Crystal; Symmetry; Method; Permittivity at 633 nm (ε1); Permittivity at 633 nm (ε2)
YAg2Sn3Se6; C2/m, no. 12; r2SCAN+rVV10; 15; 7.4